First-principles data

the gas-phase ion-pair formation e⁻ + V(NEtMe)3 → V(NEtMe)2⁻ + NEtMe⁺ (rearranged) + e⁻ was studied in r2SCAN-D4//ωB97X-D3(BJ) (remark: not checked against measurements), where its thermochemical threshold at 0 K equals 8.08 eV.
Within RPBE//r2SCAN+rVV10, the etch step *IrBr2 + *Br → IrBr3(g) (the Ir is an adatom, and takes Br from the terrace) on Ir(111) with a terrace Br coverage of 1.0 nm⁻² (1.02 nm² cell) (remark: not checked against measurements; a higher saddle may lie on the way; the open-shell product is less sure) is found to have a highest overall barrier between any state and a later state, with the desorption step counted of 2.90 eV.
The reaction O-H* + InMe3 → O-InMe2* + CH4 (InMe3 = trimethylindium) on amorphous HfO2 film surface with an areal OH density of 6.7/nm² (1.19 nm² cell) was studied in r2SCAN+rVV10 (remark: not checked against measurements; one patch of a glass that a learned potential made), where its reaction energy to the adsorbed products, relative to the separated reactants equals -2.03 eV, its ΔE_rxn (separated reactants → separated products) equals -1.91 eV and its product desorption energy equals 0.12 eV.
The reaction Si-H* + HfCp2Me2 → Si-Me* + HfH(C5H5)2Me (HfCp2Me2 = bis(cyclopentadienyl)dimethylhafnium) on Si(100)-(2×1), with one H on each dimer atom (1.18 nm² cell) was studied in ωB97M-V//r2SCAN+rVV10 (remark: r2SCAN+rVV10 missed its lab check on barriers), where its activation barrier relative to the adsorbed state equals 1.19 eV and its transition-state energy relative to the separated reactants equals 0.51 eV.
Within RPBE//r2SCAN+rVV10, the etch step (*Ge)(*Si)(*SiCl)GeCl + HCl(g) → (*Ge)(*SiCl)GeCl2 + *SiH (HCl breaking the Ge-Si back bond) on dimerized Si0.5Ge0.5(100)-(2×1) with all dimer atoms singly capped by chlorine (at the Ge that starts bonded to Cl at 2.16, Si at 2.41, Si at 2.47 and Ge at 2.44 Å, whose 2.41 Å bond breaks, 1.22 nm² cell) (remark: not checked against measurements; one random arrangement of the alloy) is found to have an initial-state adsorption energy Ead (negative for binding) of 0.07 eV and a reaction energy at the most favourable site found (product relative to separated reactants) of 1.01 eV.
Within DFT (LDA), tetragonal (P42/nmc) HfO2 co-doped with 6.25 at.% Al and 6.25 at.% P (cation basis) (stress-free, one quasi-random Hf28Al2P2O64 cell) (remark: not checked against measurements; the tetragonal cell is distorted, and is tetragonal only on average) is found to have a mean high-frequency relative permittivity of 4.92.
Within rev-vdW-DF2, SiI4 adsorbed on Si-terminated hexagonal MoSi2(10-11) is found to have a ΔE_ZPE upon adsorption of 0.01 eV, a net Bader charge of the adsorbate of 0.01 e, a ΔΦ_ads at an area of 1.07 nm² per adsorbate of -0.29 eV and a highest adsorbate normal-mode frequency (harmonic approximation) of 389 cm^-1.
Within DFT-r2SCAN, an O atom (bonded to 1 In and 2 Ga; 2.90 Å from the defect) at an O vacancy holding two H (charge 0; as two H on metals; the missing O was bonded to 2 Ga and 2 Zn; nearest metals Ga at 1.8 Å, Zn at 2.1 Å, Ga at 2.7 Å, Zn at 2.7 Å and Zn at 3.6 Å) in amorphous InGaZnO4 with a low mass density of 5.24 g cm⁻³ (remark: not checked against measurements; a learned potential made the glass; includes a lasting rearrangement of the glass; with the core hole its sign may differ) is found to have an O 1s binding energy shift in the initial-state approximation, relative to the O mean in the pristine film of 0.38 eV and an O 1s binding energy shift without final-state effects, relative to the same atom in the absence of the defect of -0.09 eV.
Within rev-vdW-DF2 with spin-orbit coupling, a 5-layer stack of BN in Ab Bc Ab Ba Cb stacking (sites lettered from the bottom, anions in capitals) (remark: not checked against measurements) is found to have a ⟨φ⟩_2 − ⟨φ⟩_1 (layer averages of the electrostatic potential at the atoms, numbered from the lowest layer) of 157.0 mV, a ⟨φ⟩_3 − ⟨φ⟩_2 (layer averages of the electrostatic potential at the atoms, numbered from the lowest layer) of -130.9 mV, a ⟨φ⟩_4 − ⟨φ⟩_3 (layer averages of the electrostatic potential at the atoms, numbered from the lowest layer) of -8.2 mV and a ⟨φ⟩_5 − ⟨φ⟩_4 (layer averages of the electrostatic potential at the atoms, numbered from the lowest layer) of -161.0 mV.
An In atom (neighbours O at 2.14, 2.17, 2.18, 2.19, 2.24 and 2.32 Å; nearest metal Ga at 3.10 Å; 4.77 Å from the defect) at an O vacancy holding one H (charge 0; as H on metal; the missing O was bonded to 2 In and 1 Ga; nearest metals Ga at 1.6 Å, In at 2.2 Å, In at 2.7 Å, Ga at 3.1 Å and Ga at 3.4 Å) in amorphous In-Ga oxide (In:Ga = 1:2) was studied in LAK on r2SCAN geometries (remark: a learned potential made the glass; this form is never the stable one in HSE06), where its s contribution to the local spin moment in the PAW sphere equals 0.003 electrons, its p-orbital spin population in the atom's PAW sphere equals 0.002 electrons and its nd↑ − nd↓ in the atom's PAW sphere equals 0.001 electrons.
Within optB88-vdW//rev-vdW-DF2, the BN adsorbate on the Al/Sc-terminated Al3Sc(111) facet (remark: the same calculation in rev-vdW-DF2 missed its lab check) is found to have a formation energy taking BH3(g), NH3(g) and H2(g) as reference states of -1.25 eV.
Within binary-encounter-Bethe (BEB) theory on Hartree-Fock orbitals with an ωB97M-V threshold, gaseous Hf(CF3)Cl3 (name: trichloro(trifluoromethyl)hafnium) (remark: not checked against measurements; Hartree-Fock's electronic state may differ from DFT's) is found to have a total cross section for ionization by electron impact at 100 eV of 15.6 Å², a total cross section for ionization by electron impact at 200 eV of 13.1 Å², a total cross section for ionization by electron impact at 500 eV of 8.04 Å² and a total cross section for ionization by electron impact at 1000 eV of 4.97 Å².
The reaction C4H9* + NH3 → C4H10 + NH2* at a full inhibitor layer of butanethiol (bound by BuSH → C4H9* + S* + ½ H2; 2.7 per nm²) on bare W(110) (1.48 nm² cell) was studied in r2SCAN+rVV10, where its QTAIM charge of the reacting N atom at the transition state equals -1.21 e and its QTAIM charge of the reacting H atom at the transition state equals 0.39 e.
Interstitial He in alpha-quartz SiO2 in P3221 (in the lowest form on its migration path) was studied in DFT-PBEsol (remark: not checked against measurements), where its defect relaxation volume for q = 0 equals 10.5 Å³.
Within rev-vdW-DF2, the transition state for diffusion of C into the Si-terminated CoSi2(111) surface (2.0 C atoms/nm², between its most stable site up to 2.58 Å deep and that 2.58 to 5.16 Å deep) (remark: the saddle leads to a state with a displaced host atom) is found to have a height of C relative to the top atomic plane of the clean surface of -4.57 Å, a C–Si NN distance of 1.80 Å, a C–Co NN distance of 1.87 Å and a partial charge on C from Bader analysis of -2.06 e.
Within r2SCAN+rVV10//rev-vdW-DF2, the reaction CNH2* → CNH* + H* on Si/Ti-terminated C54-TiSi2(131) (axes a < b < c) (remark: not checked against measurements) is found to have a reaction energy relative to isolated adsorbed species, without coadsorbate interactions of 0.28 eV.
An O atom (bonded to 1 In and 3 Zn at 1.98 to 2.27 Å) in amorphous In-Ga-Zn oxide (In:Ga:Zn = 1:1:4) (defect-free, quenched sample 4) was studied in DFT-r2SCAN (remark: such values missed their lab check; a learned potential made the glass; the sign means little, as η is near 1), where its ¹⁷O quadrupolar coupling constant C_Q equals -2.12 MHz and its quadrupole asymmetry parameter η equals 1.
N on C's site next to interstitial H in C in Fd-3m (charge +1, spin 1/2, about C3v symmetry, nucleus: C with 4 C at 1.51 to 1.55 Å, 4.3 Å from the atom with the most spin, mean of 3 alike) was studied in PBEsol on HSE06 geometries, where its A_iso(¹³C) equals 5.12 MHz, its dipolar ¹³C hyperfine coupling constant T (A∥ = a_iso + 2T) equals 0.73 MHz and its net unpaired spin inside the atomic Voronoi polyhedron equals 0.005 electrons.
an antiparallel bilayer of MoSe2 on WSe2 midway between AbA BaB and AbA CbC stacking (sites lettered from the bottom, anions in capitals, strained to a common lattice) was studied in r2SCAN+rVV10 (remark: not checked against measurements), where its total energy referenced to the AbA BaB-stacked structure equals 23.10 meV per unit cell, its vertical separation between the closest atomic planes of neighboring layers equals 3.401 Å and its electrostatic potential step Δφ across the slab (vacuum above minus below) equals -30.6 mV.
Within a mean-field microkinetic model on optB88-vdW//rev-vdW-DF2 (worse than guessing on published processes), thermal ALD of Mo on Mo(321) using MoCl4 and N2H4 (doses: 10 Pa for 2 s then 100 Pa for 10 s, with 5 s purges) (remark: this model missed its lab check; every site acts as a step edge in the model; saturation is unsure, as dense layers rebuild the surface; no growth of Mo, with solid MoN favoured; that may be false, as this functional puts deposition too far uphill) is found to have a net Mo growth per cycle at 100 °C of 0.00 atoms/nm² and a net Mo growth per cycle at 200 °C of 0.00 atoms/nm².
Within r2SCAN+rVV10, a stack of α-In2Se3-type Ga2Se3 (fourfold side up), α-In2Se3-type Ga2Se3 (fourfold side down) and α-In2Se3-type Ga2Se3 (fourfold side down) (bottom to top) in AcBbA BaAcB AbBcA stacking (sites lettered from the bottom, anions in capitals) (remark: not checked against measurements) is found to have a cell parameter a (kept at the isolated-layer value) of 3.776 Å and a magnitude of the electrostatic potential step across a lone α-In2Se3-type Ga2Se3 layer on this lattice of 1.285 V.
the aqueous oxidation of the Si-Ge bond of SiH2(OH)-Ge(SiH3)3 (a cluster model of SiGe) by peracetic acid (3 further explicit waters, etchant at 1 mol/L, multistep oxidation) was studied in LC-ωPBE-D3(BJ)/SMD//B3LYP-D4 (remark: this method missed its lab check; the change with temperature is unreliable; ωB97M-V's barriers for Ge and SiGe are far above those from measured etch rates), where its log10 of the Eyring rate constant per bond (s⁻¹) at 80 °C and 1 M etchant equals -2.4.
La on Ti's site in rhombohedral BaTiO3 in R3m was studied in DD-RSH-CAM, where its closest lanthanum–oxygen distance, charge state +1 equals 2.18 Å, its La off-site displacement, q = +1 equals 0.12 Å, its closest lanthanum–oxygen distance, charge state 0 equals 2.27 Å, its La off-site displacement, q = 0 equals 0.11 Å, its closest lanthanum–oxygen distance, charge state -1 equals 2.27 Å and its La off-site displacement, q = -1 equals 0.14 Å.
the reaction Ta(N(CH3)2)(NH3)* → Ta(HN(CH3)2)(NH2)* on N-terminated ε-TaN(10-11) was studied in harmonic transition-state theory on rev-vdW-DF2 (remark: this method missed its lab check on barriers), where its log10 of the forward rate constant in s⁻¹ at 200 °C equals 4.3, its log10 of the forward rate constant in s⁻¹ at 300 °C equals 5.7, its log10 of the forward rate constant in s⁻¹ at 400 °C equals 6.7 and its lg(k_rev/s⁻¹) at 300 °C equals 4.7.
Within DFT-r2SCAN, V_Si at the Rh/Si-terminated B20 RhSi(100) surface (ideal cut, lowest-energy termination) (remark: this method missed its lab check on pure metals' adatoms) is found to have a hopping barrier in the faster of two perpendicular in-plane directions of 1.30 eV, an activation energy of diffusion, formation plus migration (along the faster of two perpendicular surface axes, stoichiometric crystal at 300 °C) of 1.91 eV, an energy barrier to surface migration in the slower of two mutually perpendicular directions of 1.70 eV and an activation energy of diffusion, formation plus migration (along the slower of two perpendicular surface axes, stoichiometric crystal at 300 °C) of 2.30 eV.
Within DFT-PBEsol, the band of the bend of OH bonded to two Al (the highest in wavenumber of 3 such; 8 modes per cell) at the reacting site before the step O-H* + HfI4 → O-HfI3* + HI on hydroxylated α-Al2O3(0001), with 15.3 bridging OH per nm² (1.4 nm² cell) (remark: such values missed their lab check in r2SCAN+rVV10) is found to have an intensity-weighted average harmonic wavenumber of 902 cm^-1.
PtF6(ads) → PtF5(ads) + F(ads) on Si-terminated PtSi(011) (axes b < a < c) was studied in harmonic transition-state theory on rev-vdW-DF2 (remark: this method missed its lab check on barriers; it probably has a faster way to split; further bonds break past the saddle), where its log10 of the forward rate constant in s⁻¹ at 200 °C equals 12.8, its log10 of the forward rate constant in s⁻¹ at 300 °C equals 12.8, its log10 of the forward rate constant in s⁻¹ at 400 °C equals 12.9, its log10(k_rev/s⁻¹) at 300 °C, per site at unit coverages equals -9.8 and its common logarithm of the reaction probability per molecule striking the surface from the gas at 300 °C equals 0.0.
An S atom (in C2H5S; bonded to C, and to La of the surface; accepting 4 H bonds from O) of reacted EtSH (split into C2H5S (on La) and H (on O)) on hexagonal La2O3(0001) hydroxylated to 10.0 OH groups/nm² (coverage 0.83 per nm²) was studied in HSE06 ΔSCF on r2SCAN+rVV10 geometries (remark: its lab check passed, but had no case like this; one of several forms of this termination; the surface is metastable, as it has a lower form; other products may be lower; a little less sure, as it converged slowly), where its S 2p3/2 BE (vs. E_vac of the adsorbate-free surface, one-point calibration to experiment) equals 164.85 eV.
A C atom (bonded to 3 H and C; C-C 1.51 Å; one of 2 alike) of gaseous (N,N'-diisopropylacetamidinato)copper dimer ([Cu(iPr-amd)]2) (isolated molecule) was studied in RPBE ΔSCF on r2SCAN+rVV10 geometries (remark: its lab check passed, but lacked some of these elements), where its C 1s BE (vs. E_vac, one-point calibration to experiment) equals 290.25 eV and its C 1s binding energy shift relative to C bonded to 4 H in gas-phase CH4 equals -0.59 eV.
the gas-phase reaction PhEt → cyclo[C(CH2)CHCHCHCHCH] + CH3 (PhEt: ethylbenzene) was studied in a collision-limit estimate on ωB97M(2)//PBE0-D3(BJ) with Lindemann falloff (remark: not checked against measurements), where its upper-limit log10 k (k in s⁻¹) at 300 °C with 100 Pa of N2 as bath gas equals -11.9.
Within r2SCAN+rVV10 with PBEsol's Born charges and ε∞, perovskite SrHfO3 with 1 Sc and 1 Ta both substituting for Hf per 8 formula units (lowest arrangement found, stress-free, space group P-1, pseudocubic axes a ≤ b ≤ c, single domain at 0 K and fixed strain) (remark: not checked against measurements) is found to have a dielectric constant along b between fields of ±1 MV/cm of 30.8, an electric-field-induced polarisation in the b direction under 1 MV/cm of 2.64 μC/cm2 and a Wst (1 MV/cm, E ∥ b) of 1.32 J/cm³.
Within r2SCAN+rVV10, the etch step XeF2(g) → F (on 1 Al) + XeF (on 1 Ni) (XeF2 breaking its Xe-F bond) on bare NiAl(110) (0.92 nm² cell) (remark: not checked against measurements) is found to have a reaction energy from the separated reactants to the product of -2.73 eV.